DFT results

LiAg₃Cl₄ (P-43m, #215) by DFT-PBE → electron effective mass 0.39 mₑ
KNa₂SbI₆ (P4/m, #83) by DFT-PBEsol (remark: doubtful: the gap is so narrow that the bands may be inverted) → electron effective mass 0.11 mₑ
TiPtS4 (P2/m) by TASK (remark: doubtful) → electron effective mass 0.51 mₑ
Na₂CO₃ (C2/m, #12), +3% biaxial strain in the (001) plane by DFT (LDA) → electron effective mass 0.61 mₑ
CsKH₆GeO₆ (R3, #146) by DFT-r2SCAN → electron effective mass 0.42 mₑ
SiGeO₄ (P2₁, #4) by PW91 → electron effective mass 0.64 mₑ
Sb₄S₃Se₃ (Pmc2₁, #26), +1.2% uniaxial strain along [001] by PBE+D3(BJ) → electron effective mass 0.38 mₑ
Pb₂HfTiO₆ (P4mm, #99) by DFT-PBEsol (remark: doubtful) → electron effective mass 0.47 mₑ